Task: estimate the HISS result for a •N≡Ga3 dangling bond with an added F, near the interface of Al2O3 on GaN(0001) (depth 1.3 Å in the GaN, N-polar (000-1) face against Al2O3, interface 2) (remark: one site in one model; a lower structure may be missing; the passivant doesn't stay bonded at the defect; the defect moves or rebonds away from this site; the same calculation in HSE06 missed its lab check).
Answer: 0/-1 trap level above the GaN valence band edge 1.52 eV

Task: estimate the r²SCAN result for an O atom (bonded to 3 Ga at 1.84 to 2.14 Å) in amorphous Ga2O3 (a-Ga2O3) (melt-quench model no. 8, without defects) (remark: such values missed their lab check; a learned potential made the glass).
Answer: C_Q(¹⁷O) 4.77 MHz and η (EFG) 0.80

Q: What does PBEsol ΔSCF on r²SCAN geometries give for the F–Li complex (F_O–Li_Be) in wurtzite beryllium monoxide (P63mc) (charge 0, atom: O with 3 Be at 1.58 to 1.59 Å and 1 Li at 1.79 Å, 1.8 Å from the defect) (remark: such values missed their lab check)?
A: The O 1s binding energy shift with respect to the pristine bulk is -0.86 eV.

Task: estimate the r²SCAN result for He trapped at a vacancy of Ti in titanium monosilicide (Pnma) (He coordinated by 7 Si and 6 Ti) (remark: rough, from a coarse k-mesh).
Answer: Ω_rel 1.9 Å^3

Task: estimate the r²SCAN on r²SCAN+rVV10 geometries result for a Cl atom (bonded to Zr; 3.9 Å above the adsorbate-free surface's top heavy atom) of intact adsorbed ZrCl4 on clean a-Al2O3 slab (coverage 0.90 × 10¹⁴ cm⁻²) (remark: one small patch, and a learned potential made the glass; at best metastable, as a reacted form is lower).
Answer: Bader charge on Cl in the ground state -0.61 e, QTAIM charge of Cl in the presence of the core hole, including the hole's charge 0.09 e and change in adsorbate Bader electron population from the ground state to the core-hole state (overestimates electron transfer) 0.21

Q: What does HSE06 give for an Ag substitutional on Ti in tetragonal barium metatitanate (μi = μi(pure element) for every species) (remark: the perfect host is probably unstable at 0 K; a hybrid suits this metal reservoir poorly; not checked against measurements)?
A: The ΔEf(q = -3) with the Fermi energy at the VBM is 15.24 eV.

Task: estimate the HSE06 ΔSCF on r²SCAN geometries result for the As–H complex (As_Te–H_i) in cadmium(II) telluride (charge 0, atom: As with 1 H at 1.54 Å and 3 Cd at 2.62 Å, part of the defect) (remark: such values missed their lab check).
Answer: ΔEB(As 3d) relative to As_Te (q = -1) 1.12 eV

Q: What does HSE06 ΔSCF give for an Al atom (bonded to 5 O at 1.78 to 1.98 Å; 6.4 Å from the defect's centre; 2.1 Å into the amorphous Al2O3 from the interface) at interstitial H (charge -1; 2.3 Å into the amorphous HfO2 from the interface) in a stack of amorphous HfO2 on amorphous Al2O3 (remark: atoms' shifts narrowly missed their lab check; one small model of the interface; the frozen core made Al's shifts 12% off in test molecules)?
A: The Al 2p core-level shift relative to the same atom in the defect-free structure is -0.12 eV.

Q: What does HSE06 give for an O vacancy with added S near the interface of amorphous Al2O3 on amorphous In3GaZn2O8 (0.4 Å into the amorphous Al2O3 from interface 1) (remark: one site in one model; the passivant doesn't stay bonded at the defect; its depth differs with its charge)?
A: The integrated spin density in charge state +6 is 0.00 μB, the d_min of the S atom (bond to O, q = +6) is 1.479 Å and the q_IAO(S), charge state +6 is 1.72 e.

Q: What does r²SCAN give for Vac_Sc-mediated Ti_Sc diffusion in bixbyite scandium sesquioxide (path: the lowest for long-range travel, charge -2) (remark: a rival form or path lies close; not checked against measurements)?
A: The activation volume for migration (positive when the barrier increases with pressure) is 5.4 Å^3, the minimum ∂Em/∂ε_biax over orientations, (001) plane, tensile strain positive is -268 meV/%, the strain derivative of the migration barrier for biaxial strain in the (001) plane (tensile positive), maximum over orientations is 45 meV/%, the lowest (signed) strain coefficient of the migration energy among orientations, under uniaxial tension along [110] is -161 meV/% and the maximum strain derivative of the migration barrier over orientations, uniaxial stress along [110] (tensile strain positive) is 50 meV/%.

Q: What does HSE06//r²SCAN+rVV10 give for hydroxylated m-ZrO2(001) [7.5 bridging OH nm⁻², 5.6 OH nm⁻² → Br] (1.07 nm² slab cell)?
A: The highest occupied state of the slab's upper half relative to the vacuum level is -7.71 eV and the E_CBM − E_vac for the slab's top half is -3.93 eV.

Q: What does r²SCAN give for an extra Si atom in amorphous Ir45Ta55 (relaxed from the largest voids, mean over sites) (remark: this method missed its lab check; a learned potential made the glass; single hops understate the barrier to diffusion)?
A: The smallest single-jump activation barrier is 1.31 eV.

Q: What does r²SCAN on r²SCAN+rVV10 geometries give for a Si atom (in SiH3; bonded to 3 H, and to 3 Cu of the surface) of the adsorbed product of the step SiH3(NiPr2) → SiH3* + NiPr2* on bare Cu(111) surface (coverage 1.14 × 10¹⁴ cm⁻²) (remark: the product may have lower forms)?
A: The Bader charge on Si in the ground state is 1.77 e, the QTAIM charge of Si in the presence of the core hole, including the hole's charge is 0.85 e and the change in adsorbate Bader electron population from the ground state to the core-hole state (overestimates electron transfer) is 0.97.

Q: What does r²SCAN-D4//ωB97X-D3(BJ) give for the reactant complex of the gas-phase oxidative addition Rh(C2H4)(acac) + HF → RhH(C2H4)(acac)F (singlet; acac: acetylacetonate) (remark: not checked against measurements)?
A: The relative enthalpy at 298 K (vs. separated reactants) is -63.9 kJ mol⁻¹.

Q: What does optB88-vdW//rev-vdW-DF2 give for cyclo[C(CH2)CHCHCHCH](ads) on Rh(100) (remark: the same calculation in rev-vdW-DF2 missed its lab check on binding energies)?
A: The ΔG of adsorption at 200 °C and a pressure of 10 Pa, harmonic adsorbate model is -2.51 eV, the ΔG of adsorption at 300 °C and a pressure of 10 Pa, harmonic adsorbate model is -2.22 eV and the ΔG of adsorption at 400 °C and a pressure of 10 Pa, harmonic adsorbate model is -1.94 eV.

Q: What does binary-encounter-Bethe (BEB) theory on G0W0 levels//ωB97X-D3(BJ) give for gaseous Ir(NH2)3 (name: triamidoiridium) (remark: not checked against measurements)?
A: The ionization rate constant Kiz for Maxwellian electrons at Te = 2 eV is 1.4e-15 m³/s, the ionization rate constant Kiz for Maxwellian electrons at Te = 3 eV is 7.8e-15 m³/s, the ionization rate constant Kiz for Maxwellian electrons at Te = 5 eV is 3.6e-14 m³/s and the ionization rate constant Kiz for Maxwellian electrons at Te = 10 eV is 1.5e-13 m³/s.